Task: estimate the r2SCAN result for FePd8Au3 [P-1].
Answer: field gradient Vzz (Fe) 1.02 ×10²¹ V/m² and field gradient's asymmetry (Fe) 0.48

Task: estimate the r2SCAN+rVV10 result for Cu2SnTe3 [Cc].
Answer: field gradient Vzz (Sn) -7.95 ×10²¹ V/m² and field gradient's asymmetry (Sn) 0.76

Task: estimate the r2SCAN result for Rh2Bi3 [P63/mmc].
Answer: field gradient Vzz (Rh) -1.02 ×10²¹ V/m² and field gradient's asymmetry (Rh) 0.00

Q: What does r2SCAN+rVV10 give for K2S [P63/mmc]?
A: The field gradient Vzz (S) is 0.28 ×10²¹ V/m², the field gradient's asymmetry (S) is 0.00, the quadrupole coupling size (S) is 0.462 MHz and the highest NQR line (S) is 0.231 MHz.

Task: estimate the r2SCAN+rVV10 result for Ta2OTe4Br10 [P-1].
Answer: field gradient Vzz (Ta) -17.0 ×10²¹ V/m², field gradient's asymmetry (Ta) 0.54, quadrupole coupling size (Ta) 1305 MHz, highest NQR line (Ta) 271 MHz, field gradient Vzz (O) 1.44 ×10²¹ V/m² and field gradient's asymmetry (O) 0.56

Q: What does r2SCAN give for BaCu2Ga [P63/mmc]?
A: The field gradient Vzz (Ba) is -17.9 ×10²¹ V/m², the field gradient's asymmetry (Ba) is 0.00, the quadrupole coupling size (Ba) is 102 MHz, the highest NQR line (Ba) is 51.2 MHz, the field gradient Vzz (Cu) is 6.31 ×10²¹ V/m² and the field gradient's asymmetry (Cu) is 0.00.

Q: What does r2SCAN give for Ti6FePd [C2/m]?
A: The field gradient Vzz (Fe) is 0.71 ×10²¹ V/m², the field gradient's asymmetry (Fe) is 0.82, the field gradient Vzz (Pd) is -2.84 ×10²¹ V/m², the field gradient's asymmetry (Pd) is 0.77, the quadrupole coupling size (Pd) is 45.3 MHz and the highest NQR line (Pd) is 12.5 MHz.

Q: What does r2SCAN give for Sr4Au3In [Pmm2]?
A: The field gradient Vzz (In) is 9.51 ×10²¹ V/m², the field gradient's asymmetry (In) is 0.03, the quadrupole coupling size (In) is 178 MHz and the highest NQR line (In) is 29.6 MHz.

Q: What does r2SCAN+rVV10 give for Ag3SAt [P21]?
A: The field gradient Vzz (S) is -3.36 ×10²¹ V/m², the field gradient's asymmetry (S) is 0.41, the quadrupole coupling size (S) is 5.64 MHz, the highest NQR line (S) is 2.90 MHz, the field gradient Vzz (At) is -26.8 ×10²¹ V/m² and the field gradient's asymmetry (At) is 0.10.

Q: What does r2SCAN give for FePt4Cu3 [P4/mmm]?
A: The field gradient Vzz (Fe) is -2.33 ×10²¹ V/m² and the field gradient's asymmetry (Fe) is 0.01.

Q: What does r2SCAN give for Ni8Al2Sn [C2/m]?
A: The field gradient Vzz (Al) is -0.69 ×10²¹ V/m², the field gradient's asymmetry (Al) is 0.90, the quadrupole coupling size (Al) is 2.46 MHz, the highest NQR line (Al) is 0.662 MHz, the field gradient Vzz (Sn) is -4.91 ×10²¹ V/m² and the field gradient's asymmetry (Sn) is 0.03.

Task: estimate the r2SCAN result for LaMgIn6 [P4/mmm].
Answer: field gradient Vzz (La) -0.91 ×10²¹ V/m², field gradient's asymmetry (La) 0.00, quadrupole coupling size (La) 4.52 MHz, highest NQR line (La) 0.969 MHz, field gradient Vzz (Mg) -0.70 ×10²¹ V/m² and field gradient's asymmetry (Mg) 0.00

Q: What does r2SCAN give for KEuVO4 [Cmcm]?
A: The field gradient Vzz (K) is 2.08 ×10²¹ V/m², the field gradient's asymmetry (K) is 0.89, the quadrupole coupling size (K) is 3.03 MHz, the highest NQR line (K) is 1.71 MHz, the field gradient Vzz (Eu) is 15.2 ×10²¹ V/m² and the field gradient's asymmetry (Eu) is 0.18.

Task: estimate the r2SCAN result for hexagonal Laves phase ZrV2.
Answer: field gradient Vzz (Zr) -2.20 ×10²¹ V/m², field gradient's asymmetry (Zr) 0.00, quadrupole coupling size (Zr) 9.35 MHz and highest NQR line (Zr) 2.80 MHz

Q: What does r2SCAN give for SrRh6Ge3Si [P-6m2]?
A: The field gradient Vzz (Sr) is -1.99 ×10²¹ V/m², the field gradient's asymmetry (Sr) is 0.00, the quadrupole coupling size (Sr) is 14.6 MHz, the highest NQR line (Sr) is 2.44 MHz, the field gradient Vzz (Ge) is 8.10 ×10²¹ V/m² and the field gradient's asymmetry (Ge) is 0.25.

Q: What does r2SCAN+U give for MgCrP2O7 [P-1]?
A: The field gradient Vzz (Mg) is 1.92 ×10²¹ V/m², the field gradient's asymmetry (Mg) is 0.35, the quadrupole coupling size (Mg) is 9.24 MHz, the highest NQR line (Mg) is 2.71 MHz, the field gradient Vzz (Cr) is 1.21 ×10²¹ V/m² and the field gradient's asymmetry (Cr) is 0.31.